Calculated properties

Q: What does PBEsol give for PtNiGeSi in Pmn2₁ (-1.6% uniaxial strain along [001])?
A: The a-axis lattice constant is 3.521 angstrom, the lattice parameter b is 5.533 angstrom, the lattice constant c is 5.755 angstrom, the mass per unit volume is 10.50 g/cm³, the mean NN distance is 2.394 angstrom and the shortest center-to-vertex distance in the Ge coordination polyhedron is 2.426 angstrom.

Q: What does PET-OMat-S (machine-learned potential) give for LuSc₂N₃ in P3̄m1 (remark: without LO-TO splitting)?
A: The maximum zone-center phonon frequency (no LO-TO splitting) is 625 1/cm.

Task: estimate the LDA result for Zn₂PBr in P3m1.
Answer: elastic stiffness coefficient c44 7.55 GPa, polycrystalline Poisson's ratio ν (Hill average) 0.348, polycrystalline P-wave velocity 3.872 km/s, polycrystalline transverse sound velocity 1.869 km/s and ΘD (elastic) 222.3 K

Q: What does CHGNet 0.3.0 (machine-learned potential) give for Ge5Si3 in P3m1 (-2.4% uniaxial strain along [11-20]) (remark: without LO-TO splitting)?
A: The maximum zone-center phonon frequency (no LO-TO splitting) is 410 1/cm.

Task: estimate the PBE result for In₃PAs₂ in I4̄m2.
Answer: volume per atom 28.5 Å³ per atom

Q: What does PBE give for cubic spinel trigermanium tetranitride?
A: The theoretical band-gap energy is 1.89 eV.

Q: What does MACE-MPA-0+D3(BJ) (machine-learned potential) give for Ga₆PAs₅ in Cm?
A: The volume per atom is 22.4 Å³ per atom.

Task: estimate the PBE result for Tm₄Mn₄Sn₇ in I4/mmm.
Answer: enthalpy of formation -0.35 eV/atom